Calculated properties

r²SCAN+rVV10 predicts that an isolated Ir adatom on Ru(0001) under 3% biaxial tensile strain (remark: this method missed its lab check on metal adatoms) has an adatom adsorption energy, E_ads = E(slab+atom) − E(slab) − E(atom) of -6.526 eV. RPBE gives Cu/Mo(110) (single adatom, 1.5% biaxial compression) (remark: the same calculation in r2SCAN+rVV10 missed its lab check on metal adatoms) an adatom adsorption energy, E_ads = E(slab+atom) − E(slab) − E(atom) of -2.938 eV. PBEsol predicts that a single Rh adatom on Rh(111) with Sb in a quarter of its top layer (remark: the same calculation in r2SCAN+rVV10 missed its lab check on metal adatoms; the added element's arrangement is assumed) has an adatom adsorption energy, E_ads = E(slab+atom) − E(slab) − E(atom) of -4.582 eV. RPBE predicts that a Cu self-adatom on Cu(111) with 25 at.% Ga in the outermost layer (remark: the same calculation in r2SCAN+rVV10 missed its lab check on metal adatoms; the added element's arrangement is assumed) has an adatom adsorption energy, E_ads = E(slab+atom) − E(slab) − E(atom) of -2.229 eV. PBEsol gives a single Cu adatom on W(110) covered by one pseudomorphic Au layer (remark: the same calculation in r2SCAN+rVV10 missed its lab check on metal adatoms; the added element's arrangement is assumed) an adatom adsorption energy, E_ads = E(slab+atom) − E(slab) − E(atom) of -3.226 eV. PBEsol gives a single Mo adatom on the Ta(110) surface whose outermost layer is one-quarter Pd (remark: the same calculation in r2SCAN+rVV10 missed its lab check on metal adatoms; the added element's arrangement is assumed) an adatom adsorption energy, E_ads = E(slab+atom) − E(slab) − E(atom) of -5.541 eV. rev-vdW-DF2 gives an adsorbed Au monomer on TiN(111) with a full NH overlayer that continues the N sublattice (remark: the same calculation in r2SCAN+rVV10 missed its lab check on metal adatoms; an idealized termination) an adatom adsorption energy, E_ads = E(slab+atom) − E(slab) − E(atom) of -1.626 eV. PBEsol predicts that a single Mo adatom on one layer of pseudomorphic Cu on Ir(111) (remark: the same calculation in r2SCAN+rVV10 missed its lab check on metal adatoms; the adatom is metastable, as it's lower once it enters or rearranges the surface; it's partly embedded in the top layer; the added element's arrangement is assumed) has an adatom adsorption energy, E_ads = E(slab+atom) − E(slab) − E(atom) of -4.445 eV.